Calculated properties

Task: estimate the r²SCAN+D3(BJ)-ATM result for InVO4 [I41/amd].
Answer: static dielectric constant ε0 19.6